compound	case	method	remark	log10 of the relative uptake rate on Cu(111) versus HfO<sub>2</sub> at 150 °C	log10 of the relative uptake rate on Cu(111) versus HfO<sub>2</sub> at 250 °C
pair of bare Cu(111) and, as its reference, amorphous HfO<sub>2</sub> with 6.7 OH/nm²	initial uptake of (cyclopentadienyl)tris(dimethylamido)hafnium after the inhibitor methanesulfonic acid (100 Pa; a layer with a one-molecule gap in each cell wherever it stays), 10 Pa precursor partial pressure	transition-state theory on r2SCAN+rVV10 (no better than guessing on published processes)	this method missed its lab check on sticking probabilities; first steps on ideal surfaces, not a film's selectivity; one patch of a glass that a learned potential made; this approach missed its lab check on selectivity; uptake on Cu(111) is rough; uptake on HfO2 may be too low	17.8	15.3